Compound, Space group, Case, experiment, Theory, Remark, Result
L11 NiCu (10-10) surface, -, 5.7 Å film, -, DFT-PBE, -, magnetic moment 0.21 μB/atom
orthorhombic NiGe, Pnma, "(100) surface, 8.0 Å film", -, DFT-PBEsol, -, density of states within about 0.2 eV of the Fermi level 0.574 states/eV per atom
Cs2InBiBrCl5, I4mm, -, -, DFT-PBE, -, volume 39.1 Å³/atom
hexagonal BaTl₂, P6₃/mmc, -, -, PW91, doubtful, density of states within about 0.2 eV of the Fermi level 0.183 states/eV per atom
Fe2O3, R-3c, "(0001) surface, 8.8 Å film", -, DFT-PBE, -, magnetic moment 0.80 μB/atom
rhombohedral SbNi₂AlO₆, R3, "Zn_Al, 1 in 4", -, DFT (LDA), doubtful: it includes the strain energy of another functional's geometry, substitution energy 4.28 eV
cubic BeLa₃PS₄, P-43m, "Al_Be, 1 in 4", -, DFT-PBEsol, -, substitution energy 0.79 eV
orthorhombic Zn₂SnO₄, Pbam, -, "Zn2SnO4 (spinel, Fd-3m): density 6.393 g/cm³ (X-ray density)", DFT-PBEsol, -, density 6.438 g/cm³; mean distance to the nearest neighbour 1.951 Å; lattice constant a 5.177 Å; lattice constant b 9.566 Å; lattice constant c 3.265 Å; mean distance from Zn to its 6 nearest neighbours 2.304 Å
cubic Li₄ClF₃, Pm-3m, -, -, DFT-PBEsol, -, mean electronic relative permittivity 2.362; long-wavelength refractive index (mean over directions) 1.537; birefringence (extraordinary less ordinary index) 0.000
HfMoN2, P-6m2, "(11-20) surface, 7.2 Å film", -, DFT-PBEsol, -, mean distance to the nearest neighbour 2.058 Å; distance between the film's outermost nuclei 6.098 Å; shortest distance between two atoms 1.994 Å
hexagonal HfWN₂, P-6m2, "C_N, 1 in 18", -, DFT-PBEsol, -, substitution energy 0.71 eV
AlB2-type ZrB₂, -, -, "formation enthalpy -78 kcal/mol (C32, 298 K)", DFT-PBE, doubtful: it includes the strain energy of another functional's geometry, formation energy -1.00 eV/atom
tetragonal TiCrN₂ (110) surface, P4/mmm, 6.3 Å film, -, DFT-r2SCAN, -, work function 3.31 eV
cubic NbO, Pm-3m, "v_O×, 24-atom cell", -, DFT-PBEsol, -, density of states within about 0.4 eV of the Fermi level 0.403 states/eV per atom
rhombohedral GeSi₇, R3m, "N_Ge, 1 in 4", -, DFT-PBEsol, -, substitution energy 1.08 eV
HfTiN2, Pmmn, "(010) surface, 8.8 Å film", -, DFT-PBEsol, -, surface energy 1.61 J/m2
tetragonal Sr₂CaTa₃O₉, P4/mmm, "v_Ta× (site 1 of 2), 30-atom cell", -, DFT-PBEsol, -, mean outward shift of the defect site's first shell of neighbours 0.096 Å; largest shift of a host atom 0.377 Å
monoclinic In₂GaAl₂As₅ (010) surface, Cm, 8.3 Å film, -, PW91, doubtful: it includes the strain energy of another functional's geometry, surface energy 0.57 J/m2
VCoSi, Pnma, "(100) surface, 11.9 Å film", -, DFT-PBE, -, density of states within about 0.2 eV of the Fermi level 0.780 states/eV per atom
orthorhombic Cd₂HgS₃, Cmc2₁, -, -, DFT-r2SCAN, -, density 5.636 g/cm³; mean distance to the nearest neighbour 2.547 Å; lattice constant a 12.51 Å; lattice constant b 7.227 Å; lattice constant c 6.798 Å; mean distance from Cd to its 4 nearest neighbours 2.545 Å
trigonal TiO₂, P3₁21, "N_O, 1 in 18", -, DFT-PBE, -, lattice constant a 5.747 Å; lattice constant c 6.377 Å; mean distance from the doped site to its 2 nearest neighbours 1.904 Å; change in volume per atom 0.902 %
trigonal Y₂LuScO₆, P3m1, "Cl_O (next to 1 Lu and 3 Y), 1 in 18", -, DFT-PBE, -, lattice constant a 3.569 Å; lattice constant c 13.01 Å; mean distance from the doped site to its 4 nearest neighbours 2.824 Å; change in volume per atom 11.98 %
CaSbAsO6, P312, -, -, PBE+D3, -, energy of mixing from CaSb2O6 and CaAs2O6 in the P-31m structure 15.86 meV/atom
PbCl2-type ThS2, Pnma, "(001) surface, 12.8 Å film", -, DFT (LDA), -, electron affinity 3.90 eV